Calculated properties

Ca₂V₃O₈ (C2/m, monoclinic), start: r²SCAN by spin-polarised G0W0 from r²SCAN → margin from the conduction edge up to the lowest empty d level by G0W0 from r2SCAN 0.00 eV
PbNi(BO₃)₂ (R-3, rhombohedral), start: r²SCAN by spin-polarised G0W0 from r²SCAN → margin from the conduction edge up to the lowest empty d level by G0W0 from r2SCAN 2.44 eV
CrF₃ (R-3c, rhombohedral), start: r²SCAN by spin-polarised G0W0 from r²SCAN → margin from the conduction edge up to the lowest empty d level by G0W0 from r2SCAN 0.00 eV
spinel ZnFe₂O₄ (Fd-3m, cubic), start: r²SCAN by spin-polarised G0W0 from r²SCAN → margin from the conduction edge up to the lowest empty d level by G0W0 from r2SCAN 0.00 eV